First-principles data

According to r²SCAN+rVV10, the (0001) surface plane of trigonal Mg2Ga2Se3S2 [P-3m1, #164] (top layer Se, then Ga, from the bulk band edges) has an electron affinity of 3.97 eV.

According to r²SCAN, the (001) surface plane of double perovskite Sr2InIrO6 (top layer Sr2O2, then 2 O, from the bulk band edges) has an electron affinity of 2.69 eV.

At the r²SCAN+U level, the (100) surface plane of monoclinic FeTi2O2(PO4)2 [P21/c, #14] (top layer half a plane of Fe, then O, from the bulk band edges) shows an electron affinity of 4.56 eV.

According to HSE06, the (01-1) surface of BiZrO4 [P-1] (ending in O over O and O, from the bulk band edges) has an electron affinity of 4.43 eV.

At the HSE06 level, the (210) surface plane of B1 AlN (top layer AlN, then AlN, from the bulk band edges) shows an electron affinity of -0.46 eV. Experiment gives AlN (phase not stated) an electron affinity of 1.9 eV (clean surface, approximate).

At the HSE06 level, the (210) surface of CsLiCdP2O7 [Pmc21] (ending in half a plane of O over half a plane of Cs2Li4O4, half a plane of O and O, from the bulk band edges) shows an electron affinity of 2.11 eV.

At the HSE06 level, the (20-1) surface of Fe3(PO4)2·8H2O [C2/m] (ending in 2 H over 2 O, 2 H, 2 O and P, from the bulk band edges) shows an electron affinity of 0.88 eV.

At the r²SCAN+rVV10 level, the (111) surface of BaSeF [C2/m] (ending in Se over F, from the bulk band edges) shows an electron affinity of 2.45 eV.

According to HSE06, the (001) surface of Eu2PdH4 [Pnma] (ending in Eu over 2 H, from the bulk band edges) has an electron affinity of 0.92 eV.

According to HSE06, the (011) surface plane of orthorhombic CuHgSCl [Pmma, #51] (top layer Cl, then HgS2, from the bulk band edges) has an electron affinity of 4.01 eV.

At the HSE06 level, the (001) surface plane of monoclinic VOF3 [P21/c, #14] (top layer F, then F, from the bulk band edges) shows an electron affinity of 6.04 eV.

According to r²SCAN+rVV10, the (001) surface plane of monoclinic C13H11CdCl2NO5 [P21, #4] (top layer Cl, then Cl and Cd, from the bulk band edges) has an electron affinity of 4.60 eV.

At the r²SCAN level, the (001) surface of rorisite (CaClF) [P4/nmm] (ending in Cl over Ca, from the bulk band edges) shows an electron affinity of 2.13 eV.

According to r²SCAN, the (001) surface plane of monoclinic MgHgO2 [C2/c, #15] (top layer O, then MgHg, from the bulk band edges) has an electron affinity of 3.54 eV.

According to r²SCAN+rVV10, the (0001) surface plane of hexagonal BaAgP [P63/mmc, #194] (top layer half a plane of Ba, then AgP, from the bulk band edges) (remark: The ionisation energy lies outside the usual range, so it may be wrong) has an electron affinity of 1.01 eV.

According to HSE06, the (131) surface plane of monoclinic Na2PdO3 [C2/m, #12] (top layer O, then Na2PdO, from the bulk band edges) has an electron affinity of 3.04 eV.